DFT results

* potassium thallium tin bromide (KTlSn2Br6) (No. 146): LDA (VWN) (remark: doubtful: it includes the strain energy of another functional's geometry) E_mix (ref. TlSnBr3 and KSnBr3, both R3c) -0.036 meV/atom